Calculated properties

Compound	System	Functional	Remark	Result
β-Si3N4(0001) surface terminated with 6.0 NH2 and 6.0 NH per nm²	band of the symmetric Si-C stretch of CH3 bonded to Si (mixed with the Si-N stretch of N bonded to two C and Si; one mode per cell) at the reacting site after the step N-H* + SiMe2(NMe2)2 → N-SiMe2(NMe2)* + HNMe2, cell area 1.5 nm²	DFT (PBEsol)	the product may have lower forms	mean internuclear distance r of the bonds taking part in the stretch 1.876 angstrom
amorphous SiO2 with 4.1 OH per nm²	band of the antisymmetric Si-O stretch of O bonded to two Si (one mode per cell) at the reacting site after the step O-H* + SiCl4 → O-SiCl3* + HCl, 1.5 nm² cell	r2SCAN+rVV10	one small patch, and a learned potential made the glass; the product may have lower forms	mean internuclear distance r of the bonds taking part in the stretch 1.606 angstrom; longitudinal Cartesian force constant between the bonded atoms 28.1 eV/Å²
Si(001)-(2×1) slab with the remaining surface sites passivated by hydrogen	band of the antisymmetric As-H stretch of AsH2 bonded to Ge (one mode per cell) at the reacting site after the step AsH3(g) → AsH2* + H* (at the two atoms of one dimer (bare Ge and bare Ge)), cell area 2.4 nm²	r2SCAN+rVV10	the product may have lower forms	mean internuclear distance r of the bonds taking part in the stretch 1.523 angstrom; longitudinal Cartesian force constant between the bonded atoms 16.7 eV/Å²
(NH2 + H)/AlN(10-10) at full coverage (one NH2 atop each surface Al, one H atop each surface N)	band of the N-H stretch of weakly hydrogen-bonded NH bonded to three Al (one mode per cell) at the reacting site before the step N-H* + MoO2Cl2 → N-MoO2Cl* + HCl, cell area 0.9 nm²	DFT (PBEsol)	-	mean internuclear distance r of the bonds taking part in the stretch 1.044 angstrom
Ge(110) covered with hydrogen except at the reacting site	band of the Ge-Si stretch of SiH bonded to two Cl and Ge (one mode per cell) at the reacting site after the step SiH2Cl2(g) → SiHCl2* + H* (at two bonded surface atoms (bare Ge and bare Ge)), cell area 1.4 nm²	DFT (PBEsol)	the product may have lower forms	mean internuclear distance r of the bonds taking part in the stretch 2.401 angstrom
hydroxylated m-HfO2(-111) with 2.3 terminal and 2.3 bridging OH groups per nm²	band of the Hf-O stretch of OH bonded to two Hf (mixed with the skeletal bend at Hf bonded to two Cl and four O; one mode per cell) at the reacting site after the step O-HfCl3* + H2O → O-HfCl2(OH)* + HCl (earlier: HfCl4 binds at O-H and loses Cl as HCl), cell area 1.3 nm²	r2SCAN+rVV10	the product may have lower forms	mean internuclear distance r of the bonds taking part in the stretch 2.148 angstrom; longitudinal Cartesian force constant between the bonded atoms 6.4 eV/Å²
hydroxylated α-Al2O3(0001) (15.3 bridging OH/nm²)	band of the O-H stretch of OH bonded to two Al (the lower in wavenumber of 2 such; one mode per cell) at the reacting site before the step O-H* + SiMe3Cl → O-SiMe3* + HCl, cell area 1.4 nm²	DFT (PBEsol)	-	mean internuclear distance r of the bonds taking part in the stretch 0.973 angstrom